According to MACE-MPA-0 (machine-learned potential), LaNiGa3 [I-4m2] has a formation energy of -0.6 eV per atom.

At the r2SCAN+SOC level, Sc2Pd2Sn [P4/mbm] (remark: doubtful: it includes the strain energy of another functional's geometry) shows a formation energy of -0.9 eV per atom.

At the r2SCAN+SOC level, Sr4Au4BiSb [P4/m] shows a formation energy of -0.8 eV per atom.

According to r2SCAN, Pd2Cu9Au3 [I4/mmm] has a formation energy of 0.0 eV per atom.